| crystal | system | functional | Wiberg bond index of the As–O bond to the leaving group | partial charge on the central As from IAO population analysis [e] | net atomic charge of the leaving O from IAO population analysis [e] | As-O Wiberg bond order (forming bond) |
|---|---|---|---|---|---|---|
| first transition state in the aqueous cleavage of the As-O bond of As(OH)2-OAs(OH)2 (a cluster model of the native oxide of a III-V compound of As) by acid hydrolysis with H3O⁺ | 3 further explicit waters, etchant at 1 mol/L, associative path; at this point: As-O forms | ωB97M-V/SMD//B3LYP-D4 | 0.58 | 1.42 | -0.73 | 0.04 |